First-principles data

| Compound | Symmetry | System | Method | Remark | Result |
|---|---|---|---|---|---|
| tetragonal (P42/nmc) Hf0.5Zr0.5O2 with Y on 6.25% of the cation sites and compensating vacancies on 1.56% of the O sites | - | clamped to the polar phase's (111) plane at +2% biaxial strain, in its own lowest orientation, one quasi-random Hf15Zr15Y2O63 cell | PBEsol | the same calculation in r2SCAN+rVV10 missed its lab check; the tetragonal cell is distorted, and is tetragonal only on average | energy difference from the polar Pca2_1 film, E − E_film(Pca2_1) 4.7 meV per formula unit |
| Al on Hf's site in a stack of monoclinic HfO2(010) between W(110) electrodes | - | 10.5 Å from the electrode's outer plane at interface 1, in the monoclinic HfO2, at a site bonded to 7 O, 9.4×10¹³ per cm² | HSE06 | one site in one model; a hybrid's energy for a metal is a doubtful reference; not checked against measurements | E_f at the electrode Fermi level, relative to fcc Al and hcp Hf 2.30 eV |
| zinc-blende GaP | F-43m | interstitial Mg | DD-RSH-CAM | - | nearest-neighbor Mg-P distance (charge state +2) 2.41 angstrom; nearest-neighbor Mg-P distance (charge state 0) 2.39 angstrom |
| zincite (zinc monoxide) | - | Mg_{Zn}-Va_{Zn} complex, in the lowest form on its migration path | PBEsol | a rival form or path lies close; not checked against measurements | lowest of the three principal elastic dipole components, charge -2, Fermi level pinned to the VBM (positive = lattice dilation) -0.5 eV; median eigenvalue of P_ij for q = -2 and E_F = E_v (positive = lattice expansion) 0.6 eV; largest principal value of the elastic dipole tensor in charge state -2 with the Fermi level at the VBM (positive for lattice expansion) 0.6 eV |